compound & symmetry & case & method & remark & result \\
\hline
ordered Hg$_{0.25}$Zn$_{0.75}$S & Pmn2$_{1}$, no. 31 & point defect Cu$_\text{Zn}$ (site 1 of 2), 1 in every 12 substituted & DFT (PBEsol) & doubtful & net spin magnetic moment per cell 0.155 μ_B; largest single-site spin moment (m$_{max}$) 0.046 μ_B \\
ramsdellite-type titania & - & point defect Lu$_\text{Ti}$, 1 in every 8 substituted & PBEsol+SOC & - & net spin magnetic moment per cell 0.998 μ_B; largest single-site spin moment (m$_{max}$) 0.562 μ_B; largest single-atom μ$_{orb}$ (magnitude) 0.005 μ_B \\
Li$_{2}$HfCl$_{6}$ (lithium hexachlorohafnate) & - & point defect Se$_\text{Cl}$ in a sheet, 1 in every 24 substituted & r²SCAN+D3(BJ) & - & net spin magnetic moment per cell 1 μ_B; largest single-site spin moment (m$_{max}$) 0.623 μ_B \\
Cd$_{3}$Mg$_{3}$S$_{2}$Se$_{4}$ & P3m1, no. 156 & point defect Cl$_\text{S}$ (next to 4 Mg), 1 in every 8 substituted & GAM & doubtful: the moment doesn't fit the electron count, so bands are partly filled on this k-mesh & net spin magnetic moment per cell 0.548 μ_B; largest single-site spin moment (m$_{max}$) 0.014 μ_B \\